Simulation summary

Formula & Space group & Theory & Computed E_g [eV] \\
\hline
BiInO2 & P63/mmc & DFT-HSE06 & 0.00 \\